First-principles data

A surface Rh atom (bonded to 9 Rh, and to Nb of the adsorbate; 0.1 Å below the adsorbate-free surface's top heavy atom) beside intact adsorbed NbCl5 on bare Rh(111) (coverage 1.01 per nm²) was studied in r²SCAN+rVV10 (remark: at best metastable, as a reacted form is lower), where its d_min(Rh–Rh) equals 2.61 angstrom, its longest Rh–Rh bond length equals 2.74 angstrom and its Rh–Nb bond length to the adsorbate equals 2.41 angstrom.